Compound  Method  Transition-state I–Si bond length for the bond being broken [Å]  abs(ν_imag) at the TS, rigid slab [cm⁻¹]  net Bader charge of the adsorbate at the transition state [e]  Zero-point vibrational energy correction to the forward reaction barrier [eV]
reaction cyclo[CH(SiI)CHCHCHCH]* → cyclo[CH(Si)CHCHCHCH]* + I* on Si-terminated hexagonal MoSi2(10-11)  rev-vdW-DF2  3.91  19  -1.33  -0.01